First-principles data

Crystal; Space group; System; Theory; Remark; Cell volume per atom [A^3/atom]
InB7P8; Pmm2; at 3 GPa; GFN1-xTB (tight binding); doubtful: it relaxed to a cell whose proportions differ from the given one's by over 8%; 15.4
Cs2Pb2Cl3Br3; Pmmm; -; DFT-PBEsol; -; 37.9
GaH2F; P4/mmm; -; DFT-PBE; -; 11.8
PdCuSn₈; C222, No. 21; -; DFT-r2SCAN; -; 24.0